First-principles data

Formula & System & Method & Remark & Result \\
\hline
single Cr atom on suspended single-layer 1T-PtS2 with one V_S in the top face & where the adatom comes to rest after approaching the upper face & r2SCAN+rVV10 & this method missed its lab check & z − z_mid, with z_mid the mid-plane of the sheet 1.49 Å \\
Ru single atom + 2 V_Se (adjacent, both top layer) in free-standing 1H-WSe2 monolayer & landing site for approach from below & r2SCAN+rVV10 & this method missed its lab check & z − z_mid, with z_mid the mid-plane of the sheet -2.79 Å \\
V single atom + 21.8° 5/7 tilt GB (B-B bonds) in free-standing h-BN monolayer & landing site for approach from below & r2SCAN+rVV10 & this method missed its lab check & z − z_mid, with z_mid the mid-plane of the sheet -1.92 Å \\
lone Ru adatom on a suspended 1T-PtSe2 sheet, one layer thick, with a single Pt vacancy & TS for passing through the sheet & r2SCAN+rVV10 & - & z − z_mid, with z_mid the mid-plane of the sheet 2.19 Å; electrons lost by Ru according to Bader charge analysis 0.41 e; site-projected moment of Ru (Hirshfeld scheme) 1.73 μ_B; net spin moment 2 μ_B; minimum Ru–Se distance 2.25 Å; minimum Ru–Pt distance 2.65 Å \\